According to GGA-PBEsol, Pb$_4$SnS$_4$Te (space group R3m) (uniaxially strained by +1.5% along [010]) has a unit-cell edge length c of 51.37 Å, a density of 7.453 g/cm3, a mean NN distance of 2.947 Å, a shortest S nearest-neighbour distance of 2.863 Å, a distance from S to its farthest first-shell neighbor of 2.984 Å and an average Poisson strain of -0.503 %.